## orthorhombic Na2VI3F (Immm)
HSE06 hybrid DFT results
density: 4.069 g/cm³
mean distance to the closest neighbouring atom: 2.734 angstrom
a-axis length: 4.127 angstrom
lattice parameter b: 5.654 angstrom
lattice constant c: 17.37 angstrom
average of the 7 shortest interatomic distances from the Na site: 3.410 angstrom

## tetragonal CaSnS2 (P4/mmm)
DFT (PBEsol) results
remark: doubtful: the k-mesh, or the interpolation on it, may be too coarse
density: 4.007 g/cm³
lattice constant c: 5.692 angstrom

## tetragonal SnO2 (I-42d)
HSE06 hybrid DFT results
density: 3.584 g/cm³
mean distance to the closest neighbouring atom: 1.934 angstrom
a-axis length: 5.803 angstrom
lattice constant c: 8.293 angstrom
average of the 4 shortest interatomic distances from the Sn site: 1.934 angstrom
observed: SnO2 (rutile, P42/mnm): density = 6.85 g/cm³

## TiGe2 (P6222)
r2SCAN meta-GGA results
density: 6.772 g/cm³
mean distance to the closest neighbouring atom: 2.668 angstrom
a-axis length: 4.918 angstrom
lattice constant c: 6.782 angstrom
average of the 10 shortest interatomic distances from the Ge site: 2.771 angstrom
observed: TiGe2 (TiSi2 type, Fddd): density = 6.69 g/cm³ (X-ray)

## rhombohedral ScAs3Se2Te4 (R3m)
r2SCAN+rVV10 results
density: 5.850 g/cm³
mean distance to the closest neighbouring atom: 2.798 angstrom
a-axis length: 3.973 angstrom
lattice constant c: 58.43 angstrom
average of the 6 shortest interatomic distances from the As site: 2.832 angstrom

## HfGaSi (Imma)
r2SCAN meta-GGA results
density: 9.567 g/cm³
mean distance to the closest neighbouring atom: 2.694 angstrom
a-axis length: 5.060 angstrom
lattice parameter b: 5.238 angstrom
lattice constant c: 7.237 angstrom
average of the 6 shortest interatomic distances from the Si site: 2.584 angstrom

## cubic MnRh2Ga (Fm-3m), uniaxially strained by +0.75% along [001]
r2SCAN meta-GGA results
density: 10.04 g/cm³
mean distance to the closest neighbouring atom: 2.609 angstrom
shortest Mn–X distance (X in the first shell): 2.609 angstrom
longest Mn bond length in the first coordination shell: 2.609 angstrom
mean lateral strain ε_lat: -0.256 %

## tetragonal LaAu4In2 (I4/mmm)
r2SCAN meta-GGA results
density: 12.96 g/cm³
mean distance to the closest neighbouring atom: 2.862 angstrom
a-axis length: 7.190 angstrom
lattice constant c: 5.731 angstrom
average of the 9 shortest interatomic distances from the Au site: 2.972 angstrom

## hexagonal Mg6Se5S (P-62m)
r2SCAN meta-GGA results
density: 3.949 g/cm³
mean distance to the closest neighbouring atom: 2.683 angstrom
a-axis length: 6.606 angstrom
lattice constant c: 6.372 angstrom
Se–neighbour distance averaged over the 6 closest atoms: 2.730 angstrom
S–neighbour distance averaged over the 6 closest atoms: 2.659 angstrom

## monoclinic SnPbYI7 (Cm)
r2SCAN meta-GGA results
density: 5.089 g/cm³
mean distance to the closest neighbouring atom: 3.108 angstrom
a-axis length: 14.89 angstrom
lattice parameter b: 4.378 angstrom
lattice constant c: 13.86 angstrom
β (conventional cell): 109.7 °

## orthorhombic BGaAl3As5 (Imm2)
r2SCAN meta-GGA results
density: 4.247 g/cm³
mean distance to the closest neighbouring atom: 2.369 angstrom
a-axis length: 3.871 angstrom
lattice parameter b: 3.872 angstrom
lattice constant c: 27.97 angstrom
average of the 4 shortest interatomic distances from the B site: 2.240 angstrom

## NbV3Pd8 (C2/m)
DFT (PBEsol) results
density: 10.68 g/cm³
mean distance to the closest neighbouring atom: 2.668 angstrom
a-axis length: 9.011 angstrom
lattice parameter b: 8.214 angstrom
lattice constant c: 4.687 angstrom
β (conventional cell): 100.4 °

## YMnRuSi2 (I-4m2)
r2SCAN meta-GGA results
density: 6.135 g/cm³
mean distance to the closest neighbouring atom: 2.535 angstrom
Mn–neighbour distance averaged over the 4 closest atoms: 2.401 angstrom
Ru–neighbour distance averaged over the 4 closest atoms: 2.401 angstrom

## tetragonal CoNiCd2 (P4/mmm)
r2SCAN meta-GGA results
density: 9.379 g/cm³
mean distance to the closest neighbouring atom: 2.701 angstrom
a-axis length: 2.937 angstrom
lattice constant c: 7.030 angstrom
average of the 12 shortest interatomic distances from the Cd site: 2.793 angstrom

## BaRhCoSb2 (I-4m2)
r2SCAN meta-GGA results
density: 7.479 g/cm³
mean distance to the closest neighbouring atom: 2.794 angstrom
a-axis length: 4.549 angstrom
lattice constant c: 11.65 angstrom
average of the 4 shortest interatomic distances from the Sb site: 2.585 angstrom

## orthorhombic LaAuSi (Pmmm)
r2SCAN meta-GGA results
density: 8.637 g/cm³
mean distance to the closest neighbouring atom: 2.721 angstrom
a-axis length: 4.239 angstrom
lattice parameter b: 4.356 angstrom
lattice constant c: 7.579 angstrom
average of the 3 shortest interatomic distances from the Au site: 2.582 angstrom

## TaWSi2C4 (P3m1)
r2SCAN meta-GGA results
density: 8.216 g/cm³
mean distance to the closest neighbouring atom: 1.943 angstrom
a-axis length: 3.150 angstrom
lattice constant c: 11.03 angstrom
average of the 4 shortest interatomic distances from the Ta site: 2.055 angstrom

## Ir2CoGa (P4/mmm)
DFT (PBEsol) results
remark: not the ground state
density: 16.41 g/cm³
mean distance to the closest neighbouring atom: 2.566 angstrom
a-axis length: 4.257 angstrom
lattice constant c: 2.864 angstrom
average of the 8 shortest interatomic distances from the Co site: 2.566 angstrom

## trigonal Hf2TiS4Se2 (P3m1)
r2SCAN+D3(BJ) results
density: 5.724 g/cm³
mean distance to the closest neighbouring atom: 2.529 angstrom
a-axis length: 3.606 angstrom
lattice constant c: 17.80 angstrom
average of the 6 shortest interatomic distances from the Ti site: 2.513 angstrom

## cubic ordered InAs0.25P0.75 (Pm-3m), uniaxially strained by -2% along [110]
r2SCAN meta-GGA results
density: 6.155 g/cm³
mean distance to the closest neighbouring atom: 2.759 angstrom
shortest In–X distance (X in the first shell): 2.759 angstrom
longest In bond length in the first coordination shell: 2.779 angstrom
mean lateral strain ε_lat: 0.622 %

## monoclinic SbPSSe2 (Cm)
rVV10 results
density: 4.420 g/cm³
mean distance to the closest neighbouring atom: 2.466 angstrom
a-axis length: 13.82 angstrom
lattice parameter b: 3.822 angstrom
lattice constant c: 9.841 angstrom
β (conventional cell): 97.79 °

## tetragonal SrFeN (P4/nmm)
r2SCAN meta-GGA results
density: 5.044 g/cm³
mean distance to the closest neighbouring atom: 2.051 angstrom
a-axis length: 3.695 angstrom
lattice constant c: 7.593 angstrom
avg. 1NN shell distance (Fe site): 1.765 angstrom

## orthorhombic LiFeBr4 (Cmmm)
HSE06 hybrid DFT results
density: 3.833 g/cm³
mean distance to the closest neighbouring atom: 2.547 angstrom
a-axis length: 8.520 angstrom
lattice parameter b: 10.26 angstrom
lattice constant c: 3.792 angstrom
average of the 3 shortest interatomic distances from the Br site: 2.701 angstrom

## orthorhombic LaZn2InGe (Imm2)
r2SCAN meta-GGA results
density: 7.148 g/cm³
mean distance to the closest neighbouring atom: 2.662 angstrom
a-axis length: 4.346 angstrom
lattice parameter b: 4.422 angstrom
lattice constant c: 11.05 angstrom
average of the 4 shortest interatomic distances from the In site: 2.687 angstrom

## monoclinic Ag2ZnTiS3Te (Cm)
r2SCAN meta-GGA results
density: 4.853 g/cm³
mean distance to the closest neighbouring atom: 2.394 angstrom
a-axis length: 8.109 angstrom
lattice parameter b: 7.820 angstrom
lattice constant c: 7.201 angstrom
β (conventional cell): 124.1 °

## orthorhombic HfGaAl (Pmma)
r2SCAN meta-GGA results
density: 8.863 g/cm³
mean distance to the closest neighbouring atom: 2.650 angstrom
lattice constant c: 7.515 angstrom
average of the 14 shortest interatomic distances from the Hf site: 2.989 angstrom

## cubic Sn7Pb (P-43m)
r2SCAN meta-GGA results
density: 5.957 g/cm³
mean distance to the closest neighbouring atom: 2.858 angstrom
a-axis length: 6.614 angstrom
Sn–neighbour distance averaged over the 4 closest atoms: 2.859 angstrom
Pb–neighbour distance averaged over the 4 closest atoms: 2.900 angstrom

## rhombohedral Sn8S3SeTe4 (R-3m)
r2SCAN meta-GGA results
density: 5.953 g/cm³
mean distance to the closest neighbouring atom: 3.002 angstrom
a-axis length: 8.659 angstrom
lattice constant c: 21.07 angstrom
average of the 6 shortest interatomic distances from the Sn site: 3.058 angstrom

## AuCuIn4 (I422)
r2SCAN meta-GGA results
density: 9.545 g/cm³
mean distance to the closest neighbouring atom: 2.830 angstrom
a-axis length: 6.848 angstrom
lattice constant c: 5.341 angstrom
average of the 10 shortest interatomic distances from the Au site: 2.862 angstrom

## trigonal Fe2Ga2Ge (P-3m1)
r2SCAN meta-GGA results
remark: not the ground state
density: 7.235 g/cm³
mean distance to the closest neighbouring atom: 2.449 angstrom
a-axis length: 4.149 angstrom
lattice constant c: 4.985 angstrom
average of the 11 shortest interatomic distances from the Fe site: 2.592 angstrom

## monoclinic Ca6Se3Te2S (C2/m)
r2SCAN meta-GGA results
density: 3.819 g/cm³
mean distance to the closest neighbouring atom: 2.967 angstrom
a-axis length: 7.423 angstrom
lattice parameter b: 12.85 angstrom
lattice constant c: 7.399 angstrom
β (conventional cell): 109.5 °

## monoclinic ZnMoS4 (P2/c)
DFT (PBEsol) results
density: 4.002 g/cm³
mean distance to the closest neighbouring atom: 2.271 angstrom
a-axis length: 5.496 angstrom
lattice parameter b: 7.735 angstrom
lattice constant c: 5.677 angstrom
β (conventional cell): 95.37 °